Calculated properties

Within rev-vdW-DF2, Al(CH₃)₃/I-covered γ-TiAl(110) (Al-terminated, 6.6 I/nm²) (cell cross-section 1.37 nm^2) (remark: the surface itself rearranges; may include a further rebuilding of the surface) is found to have a maximum Al–C bond distance in the adsorbate of 1.98 angstrom.